Simulation summary

We ran r²SCAN on Zn₂Mg₃S₂SeTe₂ (#8) and found that its low-frequency dielectric constant is 8.4.